Q: What does r2SCAN+rVV10 give for an orthorhombic ordered PbSe0.4Te0.6(100) slab (Immm) (6.7 Å film) (remark: doubtful: the cells may differ in a second way, such as a distortion that only some of them made, so their differences needn't come from the stated change)?
A: The electron affinity (EA) is 4.20 eV.